DFT results

* GaNiV (P-6m2, No. 187), Al at the Ga position (Al_Ga), 1 of 12 replaced: GGA-PBEsol DOS near E_F (about ±0.4 eV) 1.001 states/eV per atom, spin polarisation near the Fermi level 2.60 %, max. atomic spin moment m_s 0.091 Bohr magnetons
* LaCaPTe (R3m, No. 160), (11-20) facet, 6.5 Å slab: r²SCAN ionization potential 3.79 eV
* ZnRb2Ge (Cmcm, No. 63), (010) facet, 7.8 Å slab: r²SCAN γ_surf 0.36 J m⁻²
* TaSiC2 (R3m, No. 160), neutral C vacancy (V_C) (site 6 of 8), cell size N_atoms = 48: HSE DOS near E_F (about ±0.4 eV) 0.203 states/eV per atom